Computed values

| Formula | Symmetry | Functional | Remark | K$_0$ [GPa] |
|---|---|---|---|---|
| MnCuFeGe$_3$ | Imma, #74 | PET-OMat-S (machine-learned potential) | - | 118 |
| Sc$_4$P$_3$Te | P6$_3$/mmc, #194 | HSE06 | - | 95 |
| Sc$_6$SiSe$_5$ | C2/m, #12 | PBEsol | - | 86 |
| MoIr$_8$ | I4/mmm, #139 | PET-MAD-S 1.6 (machine-learned potential) | - | 272 |
| V$_2$In | I4/mmm, #139 | PBEsol | - | 147 |
| Pd9NiSn2 | P4/mmm | PET-OMat-S (machine-learned potential) | not the ground state | 151 |
| SrH$_2$PbO$_2$Br$_2$ | Cm, #8 | MACE-MPA-0 (machine-learned potential) | - | 24 |
| CePdSb | P6$_3$/mmc, #194 | PET-OMat-S (machine-learned potential) | - | 72 |
| MoWCo$_3$Pt$_4$ | Cm, #8 | PET-OMat-S (machine-learned potential) | - | 236 |
| Al6N4AsP | Cm | PBEsol | - | 148 |
| RuSn2 | I4/mcm | HISS | - | 150 |
| BaCuSn3 | I4mm | MACE-MPA-0 (machine-learned potential) | - | 47 |
| CsAsS3 | Immm | r²SCAN | - | 9 |
| Y$_2$GaGe$_2$ | C2/m, #12 | MACE-MPA-0 (machine-learned potential) | - | 68 |
| MgIn2SnO6 | R3 | r²SCAN | - | 164 |
| aluminium vanadate | Cmcm, #63 | r²SCAN | - | 121 |
| ordered MgGa$_2$Sn$_{0.5}$Ge$_{0.5}$N$_4$ | Amm2, #38 | PET-OMat-S (machine-learned potential) | - | 140 |
| ordered RhAsTe$_{0.25}$Se$_{0.75}$ | R3, #146 | PBEsol | - | 147 |
| FeNi2W | P4/mmm | PET-OMat-S (machine-learned potential) | - | 233 |
| Mn2CuAs2O8 | P-1 | PET-OMat-S (machine-learned potential) | - | 57 |
| Rh$_4$Al | I4/m, #87 | PET-MAD-S 1.6 (machine-learned potential) | - | 221 |
| KLaHf$_2$O$_6$ | C2/m, #12 | PBEsol | - | 91 |
| HfPtS$_3$Se | Pm, #6 | rVV10 | - | 41 |
| K4FeOsRu2O12 | R3m | PET-OMat-S (machine-learned potential) | - | 138 |